OH-terminated m-ZrO₂(1̄11) (4.5 bridging OH nm⁻²), surface Zr atom (bonded to 6 O, and to Cl of the adsorbate; 1.6 Å below the adsorbate-free surface's top heavy atom; one of 2 alike) beside the adsorbed product of the step O-H* + TiCl4 → O-TiCl3* + HCl, coverage 0.75 per nm² by r2SCAN+rVV10 (remark: the product may have lower forms) => length of the shortest zirconium–oxygen bond 2.04 angstrom, distance from Zr to its farthest bonded O neighbor 2.30 angstrom, distance from surface Zr to the bonded Cl atom of the adsorbate 2.76 angstrom